Simulation summary

Crystal & Symmetry & experiment & Theory & Result \\
\hline
CaFeSiO$_{4}$ & Imma, orthorhombic & CaFeSiO4 (kirschsteinite, Pnma): density 3.564 g/cm³ (298 K) & r2SCAN+U & density ρ 4.05 g/cm³ \\
Cs2Sn2Se5 & C2 & - & r2SCAN+rVV10 & density ρ 4.81 g/cm³; formation energy with respect to competing phases 23 meV/atom; cohesive energy 3.32 eV per atom \\
CsMnCl3 & P63/mmc & CsMnCl3 (CsMnCl3 I (rhombohedral, 9-layer), R-3m): density 3.49 g/cm³ (X-ray density) & r2SCAN+U & density ρ 3.35 g/cm³ \\
Hf$_{2}$Ta$_{6}$N$_{7}$ & Fm$\bar{3}$m, cubic & - & r2SCAN meta-GGA & density ρ 14.83 g/cm³; formation energy with respect to competing phases 151 meV/atom; cohesive energy 7.56 eV per atom; Fermi-level density of states 0.30 per eV per atom \\
NaH$_{4}$BO$_{4}$ (sodium metaborate dihydrate) & I4$_{1}$/a, tetragonal & NaH4BO4 (P-1): density 1.91 g/cm³ (293 K) & r2SCAN+rVV10 & density ρ 2.22 g/cm³; formation energy with respect to competing phases 67 meV/atom; cohesive energy 4.40 eV per atom \\
CrV$_{2}$O$_{7}$ & P$\bar{1}$, triclinic & - & r2SCAN meta-GGA & density ρ 2.78 g/cm³; formation energy with respect to competing phases 41 meV/atom; cohesive energy 5.62 eV per atom \\
ZrSiB & Cmcm, orthorhombic & - & r2SCAN meta-GGA & density ρ 5.07 g/cm³; formation energy with respect to competing phases 245 meV/atom; cohesive energy 6.13 eV per atom; Fermi-level density of states 0.32 per eV per atom \\
Li$_{3}$Sc$_{3}$Pd$_{2}$Sn$_{3}$ & P3m1, trigonal & - & r2SCAN meta-GGA & density ρ 6.01 g/cm³; formation energy with respect to competing phases 15 meV/atom; cohesive energy 3.86 eV per atom; Fermi-level density of states 0.092 per eV per atom \\
NaSiBO4 & Pc & - & DFT (PBE) & density ρ 2.69 g/cm³; cohesive energy 5.98 eV per atom \\
Sc$_{2}$GeF$_{8}$ & Cmm2, orthorhombic & - & r2SCAN+rVV10 & density ρ 2.97 g/cm³; cohesive energy 5.46 eV per atom \\
Ca$_{2}$PdSn & Fm$\bar{3}$m, cubic & - & DFT (PBE) & density ρ 5.01 g/cm³; cohesive energy 3.28 eV per atom; Fermi-level density of states 0.59 per eV per atom \\
TiV$_{2}$B$_{2}$C & Cmmm, orthorhombic & - & DFT (PBE) & density ρ 5.27 g/cm³; formation energy with respect to competing phases 31 meV/atom; cohesive energy 6.89 eV per atom; Fermi-level density of states 0.34 per eV per atom \\